Computed values

1. B2 CoFe (Pm-3m): PET-OMat-S (machine-learned potential) ΔHf -0.06 eV atom⁻¹
2. Ca6Se3O2 (C2/m), biaxial ε∥ = -0.5%, (001) plane: r2SCANh calculated minimum vertical band gap 1.072 eV, strain-induced change in total energy 0.440 meV/atom, average of the two in-plane principal stresses (tension taken as positive) -0.628 GPa